Simulation summary

When an adatom of Au on free-standing monolayer WS2 (2H) under 2% biaxial tension is calculated with HSE06 hybrid DFT (remark: such sites, shapes and spins missed their lab check), the height of gold above the surface atomic plane of the 2D layer (charge state 0) is 2.39 angstrom, the Bader charge on Au (q = 0) is -0.07 e, the total spin magnetisation (q = -1) is 0.0 Bohr magnetons, the separation between the Au atom and its closest neighbour, S, for q = -1 is 2.86 angstrom, the height of gold above the surface atomic plane of the 2D layer (charge state -1) is 2.23 angstrom and the Bader charge on Au (q = -1) is -0.35 e.